Simulation summary

compound  symmetry  method  magnetic moment [μB per atom]
FeLi$_{3}$N$_{2}$  Ibam  r²SCAN  0.0
Sr$_{3}$ClF$_{5}$  Amm2  r²SCAN  0.0
Ba$_{2}$Sb$_{2}$HF  Pm  r²SCAN+rVV10  0.0
TlRb$_{2}$Po$_{6}$  Immm  r²SCAN+rVV10  0.0